First-principles data

HSE06 run on tungstenite (WS2) [#194], bromine at the sulfur position finished: r_min(Br–W), charge state q = 0 = 2.59 Å, Br off-site displacement, q = 0 = 0.33 Å